Simulation summary

2H-WSe2, +3.6% biaxial strain in (0001), no Poisson relaxation / PBE+D3(BJ) / calculated bandgap energy: 0.76 eV; vs expt.: WSe2 (P63/mmc): band gap 1.2 eV (n-type)
trigonal Ga2AlSb3 in P3m1 / HSEsol / calculated bandgap energy: 0.84 eV
ordered WSe1.5S0.5, 2D slab, +1% equibiaxial in-plane strain / GFN1-xTB (tight binding) / calculated bandgap energy: 1.92 eV
cubic NaSrNbBiO6 in F-43m, using the NaBaNbBiO6 cell parameters / LDA / calculated bandgap energy: 0.00 eV
monoclinic K4P3Br3 in Cm / HSE06@PBE / calculated bandgap energy: 2.64 eV
tetragonal SrAl2TiO6 in P4/mmm, using the SrAl2PbO6 cell parameters / GGA-PBEsol / calculated bandgap energy: 0.34 eV
Sb2Se2Te, sheet / HSE06@PBE / calculated bandgap energy: 1.11 eV
tetragonal CaAl2HfO6 in P4/mmm / GW (G0W0@PBE) / calculated bandgap energy: 3.73 eV